Li2Cd2Zn (P4/m, No. 83) by r²SCAN -> energy width of the hyperbolic regime 0.00 eV, CIELAB chroma C*ab 3, CIE 1976 lightness (L*) 90, a* (CIE 1976 L*a*b*) -1, CIELAB b* -2, minimum plasma energy over polarizations 6.63 eV
Ba2BiSb2 (Immm, No. 71) by r²SCAN -> energy width of the hyperbolic regime 0.41 eV, CIELAB chroma C*ab 2, CIE 1976 lightness (L*) 74, a* (CIE 1976 L*a*b*) 2, CIELAB b* -1, minimum plasma energy over polarizations 0.90 eV